## LiBaLaCl6 (space group P3)
r²SCAN results
clamped-ion permittivity ε∞ computed with the r2SCAN functional: 3.36

## Hf2TiSb (space group I4/mcm)
r²SCAN results
remark: the magnetic order is undecided
maximum atomic magnetic moment μ_max: 0.05 Bohr magnetons
spontaneous magnetization: 0.04 T
abs((N_↑ − N_↓)/(N_↑ + N_↓)) at EF: 7 %
energetic preference for ferromagnetism over the lowest-lying alternative ordering: 1 meV per magnetic atom